Simulation summary

Crystal & Space group & Case & Method & Remark & Result \\
\hline
tetragonal FeMg2Rh4Zr & No. 123 & tin-for-magnesium substitution (SnMg) (site 1 of 2), 1/8 substitution & PBEsol & - & density of states within about 0.4 eV of the Fermi level 0.481 states/eV per atom; spin polarisation near the Fermi level -45.49 %; net spin moment of the cell 17.25 μB; largest spin moment on one atom 3.290 μB \\
Zr2TiAl3 & P63/mmc & (10-10) surface, 14.0 Å film & BEEF-vdW & doubtful: it includes the strain energy of another functional's geometry & surface energy 1.72 J/m2 \\
orthorhombic AuGaZr & No. 62 & (010) face, 8.0 Å thin film & N12 & - & work function 3.89 eV \\
hexagonal PdSe2Zr6 & No. 189 & (10-10) face, 19.3 Å thin film & HISS & doubtful: it includes the strain energy of another functional's geometry & surface energy 1.36 J/m2 \\
rhombohedral MgO8Sc4Zn & No. 160 & neutral scandium-site vacancy (VSc) (6-fold site), cell size N_atoms = 28 & MS-B86bl & - & net spin moment of the cell 3.001 μB; largest spin moment on one atom 0.690 μB \\
orthorhombic NbO4V & No. 60 & (010) face, 11.5 Å thin film & r2SCAN & - & surface energy 1.42 J/m2 \\
tetragonal Hf5Zn & No. 123 & (110) face, 6.7 Å thin film & r2SCAN+D3(BJ) & - & work function 4.14 eV \\
TaCoCuAl & P4mm & (110) surface, 9.9 Å film & r2SCAN & - & surface energy 2.07 J/m2 \\